First-principles data

r2SCAN+rVV10+SOC run on Rb2PdH2(001) surface (I4/mmm), 6.3 Å film finished: electron affinity (EA) = 0.5 eV
DFT-LDA run on ordered Mg0.4Cd0.4Hg0.2Te (C2), neutral vacancy on the Te sublattice (V_Te) (next to 1 Cd, 1 Hg and 2 Mg), 30-atom cell, from the pure elements (remark: doubtful: it includes the strain energy of another functional's geometry) finished: defect formation energy = 2.5 eV
SCAN+rVV10 run on Mg2ScBiO6 (R3), Sn substituting for Sc, 1 in 7 (remark: doubtful: it includes the strain energy of another functional's geometry) finished: substitution energy = 5.2 eV
HSE06 hybrid DFT run on Sc5Ir4In(110) surface (P4/mmm), 8.8 Å film (remark: doubtful: it includes the strain energy of another functional's geometry) finished: surface energy = 1.9 J m⁻²
rVV10 run on TaMoS4 (R3m), neutral H interstitial, 24-atom cell, from the pure elements finished: defect formation energy = -0.4 eV
Stillinger-Weber (force field) run on cadmium sulphide (CdS) (Pmmn), (010) face, 6.4 Å film finished: surface energy = 0.2 J m⁻²
r2SCAN+rVV10 run on Ti2NbMoSe8 (Cm) finished: lattice constant a = 26.39 Å, length of lattice vector b = 3.420 Å, c lattice constant = 5.986 Å
MACE-MPA-0 (machine-learned potential) run on Mo2VSe6 (Cm), neutral vacancy on the Mo sublattice (v_Mo) (site 2 of 2), 27-atom cell, from the pure elements (remark: doubtful: it includes the strain energy of another functional's geometry) finished: defect formation energy = 3.6 eV
WC run on Ca2Pt4ZnSi3 (P-4m2), neutral vacancy on the Pt sublattice (V_Pt) (site 2 of 3), 40-atom cell, from the pure elements (remark: doubtful: it includes the strain energy of another functional's geometry) finished: defect formation energy = 1.9 eV
DFT-LDA run on LaCuZnGa2 (I-4m2), (100) surface, 6.4 Å film (remark: doubtful) finished: electronic density of states near the Fermi level (within about 0.2 eV) = 0.662 states/eV per atom
DFT (PBEsol) run on ordered Hf0.5Ti2.5NbN4 (I4/mmm), vanadium atom occupying a Ti lattice site (site 1 of 2), 1 in 10 finished: substitution energy = 1.6 eV
HSE06 hybrid DFT run on cadmium selenide (CdSe) (P4_2/mnm), (001) face, 4.3 Å film finished: calculated band-gap energy = 3.2 eV; vs measured: bulk CdSe (hexagonal, P63mc): band gap 1.75 eV (293 K)
DFT (PBEsol) run on Pd2AuBi4(10-11) surface (R-3m), 11.8 Å film finished: work function Φ = 4.1 eV
r2SCAN+D3(BJ) run on Ca2MgZn4Ge3 (P-4m2), neutral vacancy on the Ca sublattice (V_Ca), 30-atom cell finished: electronic density of states near the Fermi level (within about 0.4 eV) = 0.241 states/eV per atom
HSE06 hybrid DFT run on Na3CrH6 (R-3), Cd substituting for Cr, 1 in 7 (remark: doubtful: it includes the strain energy of another functional's geometry) finished: substitution energy = 4.1 eV
PBEsol+DMFT run on MnHgC4N4Se4 (P1) finished: largest persistent d-electron local moment in the paramagnet = 4.708 μB, largest equal-time local magnetic moment of any d shell = 4.740 μB